{"formula": "SrAg2PbCl6", "sg": "R-3", "case": "at 1.5 GPa", "xc": "SCAN+rVV10", "theoretical band gap [eV]": 3.5}